First-principles data

* Pt3Ge2 [No. 63]: r2SCAN meta-GGA (remark: doubtful: it includes the strain energy of another functional's geometry) heat of formation -0.44 eV per atom
* BiSbSTe2 [No. 160], sheet, layer count 1: optB86b-vdW (remark: doubtful: it includes the strain energy of another functional's geometry) heat of formation -0.14 eV per atom
* Hf2ZrGeSi2N8 [No. 5]: r2SCAN+rVV10 (remark: doubtful: it includes the strain energy of another functional's geometry) heat of formation -1.35 eV per atom
* AgGaBr4 [No. 12]: DFT-LDA (remark: doubtful: it includes the strain energy of another functional's geometry) heat of formation -0.85 eV per atom
* YCo2Au2As2 [No. 6]: AM05 (remark: doubtful: it includes the strain energy of another functional's geometry) heat of formation -0.27 eV per atom
* ordered Mg0.375Zn0.25Cd0.375S [No. 6]: r2SCAN meta-GGA (remark: doubtful: it includes the strain energy of another functional's geometry) heat of formation -1.14 eV per atom
* SrPbSi2O6 [No. 123]: GGA-PBEsol heat of formation -2.36 eV per atom
* tetragonal cesium bifluoride: PET-MAD-S 1.6+D3(BJ) (machine-learned potential) heat of formation -2.45 eV per atom [observed: formation enthalpy = -923.8 kJ/mol (single crystal, 298 K)]